r2SCAN+rVV10 run on CsWTc2As3 (P21/m, #11) finished: magnetic moment = 0.00 μB per atom
DFT-r2SCAN run on Pb2OF4 (C2/c, #15) finished: magnetic moment = 0.00 μB per atom
DFT-r2SCAN run on Sr3V4O12 (P4/mmm, #123) (remark: the magnetic order is undecided) finished: magnetic moment = 0.08 μB per atom
HSEsol run on CuPN2 (I-42d) finished: magnetic moment = 0.00 μB per atom
r2SCAN+rVV10 run on CrIBr2 (P1, #1) finished: magnetic moment = 0.75 μB per atom
DFT-r2SCAN run on CrNi3B4 (Pm, #6) finished: magnetic moment = 0.06 μB per atom
r2SCAN+rVV10 run on CdTe (P63/mmc) finished: magnetic moment = 0.00 μB per atom
HSEsol run on Y4Ge2BrCl3 (R3m, #160) finished: magnetic moment = 0.00 μB per atom
DFT-PBE run on DyRhSn (P-62m) (remark: 4f moments left out) finished: magnetic moment = 0.00 μB per atom
DFT-PBE run on Ta3Os (Fm-3m, #225) finished: magnetic moment = 0.00 μB per atom
r2SCAN+rVV10 run on Fe(OH)F (P-3m1, #164) finished: magnetic moment = 1.00 μB per atom
DFT-PBE run on MgV2B6 (P6/mmm, #191) finished: magnetic moment = 0.00 μB per atom
DFT-r2SCAN run on MgAl2H8 (P-3m1) finished: magnetic moment = 0.00 μB per atom
DFT-r2SCAN run on Cr3TcO8 (Cmmm, #65) finished: magnetic moment = 0.75 μB per atom
r2SCAN+rVV10 run on Ta11Re2Os3Se2 (P4mm, #99) finished: magnetic moment = 0.00 μB per atom
DFT-PBE run on Ce2Y3Sb3 (P4/mmm, #123) finished: magnetic moment = 0.00 μB per atom
DFT-PBE run on WIr (Pnma, #62) finished: magnetic moment = 0.00 μB per atom
r2SCAN+rVV10 run on Tl4GeTe4 (P-421c, #114) finished: magnetic moment = 0.00 μB per atom
r2SCAN+U run on Na2CrO3 (Cmcm, #63) finished: magnetic moment = 0.00 μB per atom
r2SCAN+U run on CsCoBr3 (P63/mmc, #194) finished: magnetic moment = 0.00 μB per atom
DFT-r2SCAN run on Li2MgPd2As2 (R-3m, #166) finished: magnetic moment = 0.00 μB per atom
DFT-PBE run on CsCl-type TmIn (remark: 4f moments left out) finished: magnetic moment = 0.00 μB per atom
DFT-r2SCAN run on SrAg4As2 (R-3m) finished: magnetic moment = 0.00 μB per atom
DFT-r2SCAN run on CaGe (Cmcm, #63) finished: magnetic moment = 0.00 μB per atom
r2SCAN+rVV10 run on CsCd4As3 (P4/mmm, #123) finished: magnetic moment = 0.00 μB per atom
DFT-r2SCAN run on CoAs2 (Pbca, #61) finished: magnetic moment = 0.00 μB per atom
DFT-PBE run on Ce2Ir6B3 (P-6m2, #187) finished: magnetic moment = 0.12 μB per atom
r2SCAN+rVV10 run on Hg4O2BrF (P-1, #2) finished: magnetic moment = 0.00 μB per atom
DFT-PBE run on Li2(BF4)F (P-42m, #111) finished: magnetic moment = 0.00 μB per atom
r2SCANh run on PtSiS (P21/c) finished: magnetic moment = 0.00 μB per atom
r2SCAN+U run on KCr2OF5 (P4/mmm, #123) finished: magnetic moment = 0.00 μB per atom
DFT-r2SCAN run on MnCoPt2 (P4/mmm, #123) finished: magnetic moment = 0.00 μB per atom